amorphous Ga-Zn oxide (Ga:Zn = 1:2), O atom (neighbours Zn at 1.89 Å (which has 4 O), Zn at 1.93 Å (4 O), Zn at 1.98 Å (4 O), Zn at 2.07 Å (4 O); 3.54 Å from the defect) at an O vacancy holding two H (charge 0; as two H on metals; the missing O was bonded to 1 Ga and 3 Zn; nearest metals Ga at 1.8 Å, Zn at 2.1 Å, Zn at 2.2 Å, Zn at 3.1 Å and Zn at 3.2 Å)
functional: r2SCAN ΔSCF
remark: not checked against measurements; a learned potential made the glass; includes a lasting rearrangement of the glass
O 1s XPS binding energy shift vs. the mean over O atoms in the defect-free film: 0.00 eV

the reaction CH3CH2I* → CH3CHI* + H* on Ru(0001) precovered with 0.6 cymene per nm², 1.59 nm² cell, cymene: p-cymene
functional: harmonic transition-state theory on optB88-vdW//rev-vdW-DF2
remark: the same calculation in rev-vdW-DF2 missed its lab check on clean surfaces' barriers; any barrier to entering the layer is left out; only an estimate, as no saddle converged; further bonds break past the saddle
common logarithm of the reaction probability per surface collision from the gas phase at 300 °C, layer blocking not included: -3.8